formula, symmetry, functional, cell volume per atom [Å³ per atom]
RuSbAs, Pmn2_1, r²SCAN, 19.1
LuRhO3, Pnma, r²SCAN, 11.1
WSi2N4, R3m, r2SCAN+rVV10, 10.2
Pt2GaAl, P2_1, r2SCAN+rVV10, 14.6
Zr7Sn2C6, P-3m1, r²SCAN, 15.2
Sr5O2(AsO4)2, P42_12, HSE06, 16.9
Ba2NiPtO6, R-3m, r2SCAN+U, 13.7
Rb7Hg4TlTe4, P-43m, r2SCAN+rVV10, 37.5
Tl2WO6, P321, r2SCAN+rVV10, 13.1
K3Cu2Au11, P2_1/m, r²SCAN, 21.0
BeTiN2, P3m1, r2SCANh, 8.8
CaAu, Cmcm, r²SCAN, 25.2
Li2MgF4, Fd-3m, r2SCAN+rVV10, 9.9
Co6O7(OH)5, P2_1/m, r2SCAN+U, 7.5
Pr6Dy9H4O15F11, Cm, r²SCAN, 13.8
Mg10(CN2)9Br2, P-3m1, r2SCAN+rVV10, 11.9